First-principles data

compound; system; theory; Wiberg bond order from Ca to the ligand's sulfuryl O; Ca–O_w Wiberg bond index (min); largest Ca–O(water) Wiberg bond index
aqueous [Ca(SO4)(H2O)5]; "distorted pentagonal bipyramidal, singlet, ligand bound by 2 sulfuryl O; ligand, in any protonation state: sulfate"; ωB97M-V/SMD//B3LYP-D4 with no outer waters; 0.06; 0.06; 0.07